First-principles data

Compound, Space group, Case, Method, Formation enthalpy [eV]
monoclinic Ge2 Sn1 Te3, Cm, "neutral missing Ge atom (VGe) (site 1 of 2), 24-atom cell, from the pure elements", PBE, 0.49